Calculated properties

According to r2SCAN+U+rVV10, TlVAsI6 (space group P312, No. 149) has a distance to the next valence band of its spin of 0.01 eV.

According to r2SCAN+U, Ca2CoF7 (space group Pnma, No. 62) has a distance to the next valence band of its spin of 0.00 eV.

According to r2SCAN+U, Ag5Co2F12 (space group C2/m) has a distance to the next valence band of its spin of 0.19 eV.

According to r2SCAN, CaMn2As2 (space group I4/mmm, No. 139) has a distance to the next valence band of its spin of 0.33 eV.

At the r2SCAN level, PbOs(PO4)2 (space group C2/m) shows a distance to the next valence band of its spin of 0.51 eV.

According to r2SCAN+rVV10, Na2GaPuBr6 (space group R3, No. 146) has a distance to the next valence band of its spin of 0.12 eV and a distance to the valence top of the other spin of 0.64 eV.

At the r2SCAN level, Ba4Tc3O10 (space group I4/mmm, No. 139) shows a distance to the next valence band of its spin of 0.00 eV.

According to r2SCAN+U, FeTi4(PO4)6 (space group C2, No. 5) has a distance to the next valence band of its spin of 0.00 eV and a distance to the valence top of the other spin of 0.77 eV.

At the r2SCAN level, Gd4ZrO4Se4 (space group C2/m) shows a distance to the next valence band of its spin of 0.00 eV.

At the r2SCAN+U level, MnSbO2(PO4) (space group Pbcn, No. 60) shows a distance to the next valence band of its spin of 0.00 eV.

At the r2SCAN+rVV10 level, K2NbBr4F2 (space group C2/m) shows a distance to the next valence band of its spin of 1.42 eV.

At the r2SCAN+rVV10 level, Rb2PaPu2S6 (space group C2/m, No. 12) shows a distance to the next valence band of its spin of 0.66 eV.

At the r2SCAN+rVV10 level, Rb2KNpSe4 (space group P2/m, No. 10) shows a distance to the next valence band of its spin of 0.02 eV.

At the r2SCAN level, SrTiIrO6 (space group P312, No. 149) shows a distance to the next valence band of its spin of 0.13 eV.

At the r2SCAN+rVV10 level, CuPtCl4 (space group C2/c) shows a distance to the next valence band of its spin of 0.06 eV.

According to r2SCAN+U, Pb7Fe7F34 (space group P-1) has a distance to the next valence band of its spin of 2.22 eV and a distance to the valence top of the other spin of 2.00 eV.

According to r2SCAN, Na3Mn2TaS6 (space group C2/m, No. 12) has a distance to the next valence band of its spin of 0.26 eV.

According to r2SCAN+rVV10, RbCa2NpBr8 (space group P2/m) has a distance to the next valence band of its spin of 0.04 eV.

According to r2SCAN+U+rVV10, K2MoBr5Cl (space group C2, No. 5) has a distance to the next valence band of its spin of 0.00 eV.

At the r2SCAN+rVV10 level, Rb2Ce2PaSe6 (space group C2/m, No. 12) shows a distance to the next valence band of its spin of 1.78 eV and a distance to the valence top of the other spin of 0.19 eV.

According to r2SCAN+U, Ba2Tb2Mn4O11 (space group Ibam, No. 72) has a distance to the next valence band of its spin of 0.00 eV.

At the r2SCAN level, AgCrSnSe2S2 (space group Imm2, No. 44) shows a distance to the next valence band of its spin of 0.06 eV.

At the r2SCAN+rVV10 level, CsPb2PuBr8 (space group P2/m, No. 10) shows a distance to the next valence band of its spin of 0.18 eV and a distance to the valence top of the other spin of 1.30 eV.

According to r2SCAN, Li2SrNpSe4 (space group P2/m, No. 10) has a distance to the next valence band of its spin of 0.03 eV.

At the r2SCAN level, InAlIrO6 (space group P-31c) shows a distance to the next valence band of its spin of 0.00 eV.

At the r2SCAN level, clinoatacamite (Cu2(OH)3Cl) shows a distance to the next valence band of its spin of 0.17 eV.

At the r2SCAN+rVV10 level, KCrP2Se3S4 (space group C2) shows a distance to the next valence band of its spin of 0.14 eV.

At the r2SCAN+U level, Na2Ni2MnO6 (space group C2/m, No. 12) shows a distance to the next valence band of its spin of 0.29 eV.

According to r2SCAN+U, BaCr(AsO4)2 (space group C2/m, No. 12) has a distance to the next valence band of its spin of 0.25 eV.

At the r2SCAN+U level, CuNiPt2O6 (space group Cmmm, No. 65) shows a distance to the next valence band of its spin of 0.07 eV.

At the r2SCAN+U+rVV10 level, VBr4 (space group P-42m, No. 111) shows a distance to the next valence band of its spin of 0.92 eV.

According to r2SCAN+rVV10, Ag2Bi2US6 (space group C2/m, No. 12) has a distance to the next valence band of its spin of 0.00 eV.